compound	symmetry	case	measured	functional	result
GaAlO3	R-3, rhombohedral	ordering with R-3 symmetry, 25% of pairs unlike	-	PBE	crystal density 5.104 g/cm³; mean NN distance 1.899 Å
WVP2Cl2	P-6m2, hexagonal	-	-	rev-vdW-DF2	crystal density 6.104 g/cm³; mean NN distance 2.490 Å; unit-cell parameter a 2.952 Å; lattice parameter c 13.25 Å; average distance from the V site to its 6 nearest neighbors 2.454 Å
Pd2Si	Fm-3m, cubic	under biaxial strain of +1.5% in the (001) plane	unstrained Pd2Si (Fe2P type, P-62m): density 9.589 g/cm³ (X-ray density)	PBEsol	crystal density 8.762 g/cm³; mean NN distance 2.458 Å; shortest Pd–neighbor distance in the first coordination shell 2.458 Å; largest Pd–ligand distance in the first coordination shell 2.458 Å; relative change in the (001) interplanar spacing -2.227 %
Zn4GeS6	Cc, monoclinic	-	-	PBEsol	crystal density 4.025 g/cm³; mean NN distance 2.275 Å; unit-cell parameter a 11.64 Å; cell length b 6.787 Å; lattice parameter c 11.63 Å; interaxial angle β in the conventional cell 109.0 deg
AlN	P6_3/mmc, hexagonal	-	AlN (2H, P63mc): density 3.26 g/cm³; AlN (graphite-like (g-AlN), P63/mmc): a = 3.08 Å (film, few-monolayer epitaxial layer on nitrided Si(111))	rVV10	crystal density 2.164 g/cm³; mean NN distance 1.810 Å; unit-cell parameter a 3.134 Å; lattice parameter c 7.394 Å; average distance from the Al site to its 3 nearest neighbors 1.810 Å
α-Ti	-	-	density 4.5 g/cm³ (298 K), a = 2.95 Å (α, 298 K)	PBEsol	crystal density 4.766 g/cm³; mean NN distance 2.840 Å; unit-cell parameter a 2.896 Å; lattice parameter c 4.592 Å; average distance from the Ti site to its 12 nearest neighbors 2.868 Å
Zr3V2CN4	R-3m	-	-	LDA	crystal density 7.107 g/cm³; mean NN distance 2.165 Å; unit-cell parameter a 3.096 Å; lattice parameter c 37.46 Å; average distance from the Zr site to its 6 nearest neighbors 2.231 Å
Rb2CrF6	Fm-3m, cubic	under biaxial strain of +1% in the (001) plane	-	PBEsol	crystal density 3.652 g/cm³; mean NN distance 2.092 Å; shortest Rb–neighbor distance in the first coordination shell 3.008 Å; largest Rb–ligand distance in the first coordination shell 3.036 Å; relative change in the (001) interplanar spacing -1.107 %
ZrGeSiN4	Cm, monoclinic	-	-	PBEsol	crystal density 5.416 g/cm³; mean NN distance 1.859 Å; unit-cell parameter a 10.38 Å; cell length b 5.983 Å; lattice parameter c 5.874 Å; interaxial angle β in the conventional cell 123.5 deg
Pb2BiAsO6	P4/mmm, tetragonal	-	-	PBEsol	crystal density 9.246 g/cm³; mean NN distance 2.166 Å; unit-cell parameter a 4.167 Å; lattice parameter c 8.216 Å; average distance from the As site to its 2 nearest neighbors 1.898 Å
InAgO	P4/mmm, tetragonal	-	-	PBEsol	crystal density 7.773 g/cm³; mean NN distance 2.271 Å; unit-cell parameter a 3.401 Å; lattice parameter c 4.410 Å; average distance from the Ag site to its 4 nearest neighbors 2.405 Å
TiN	P63/mmc	-	TiN (Fm-3m): density 5.43 g/cm³ (theoretical density)	PBE	crystal density 5.349 g/cm³; mean NN distance 2.128 Å; unit-cell parameter a 2.942 Å; lattice parameter c 5.126 Å; average distance from the Ti site to its 6 nearest neighbors 2.128 Å
Li2ScVRh4	R-3m, rhombohedral	-	-	PBE	crystal density 7.739 g/cm³; mean NN distance 2.545 Å; unit-cell parameter a 4.290 Å; lattice parameter c 21.06 Å; average distance from the V site to its 8 nearest neighbors 2.575 Å
Hf2TiO6	P-3m1	-	-	PBEsol	crystal density 9.084 g/cm³; mean NN distance 2.105 Å; unit-cell parameter a 3.528 Å; lattice parameter c 8.496 Å; average distance from the Ti site to its 8 nearest neighbors 2.100 Å
ordered W0.5Mo0.5O2	Pnc2, orthorhombic	-	-	PBEsol	crystal density 8.811 g/cm³; mean NN distance 1.991 Å; unit-cell parameter a 4.720 Å; cell length b 4.841 Å; lattice parameter c 5.671 Å; average distance from the Mo site to its 6 nearest neighbors 2.022 Å
β-cristobalite-type GeO2	I-42d, tetragonal	-	GeO2 (amorphous): density 3.65 g/cm³ (293 K)	PBEsol	crystal density 3.594 g/cm³; mean NN distance 1.754 Å; unit-cell parameter a 5.078 Å; lattice parameter c 7.498 Å; average distance from the Ge site to its 4 nearest neighbors 1.754 Å